- Na4SSe (P4/mmm, tetragonal), (101) slab, 3.8 Å film: HSE06@PBE conduction band minimum below the vacuum level 1.6 eV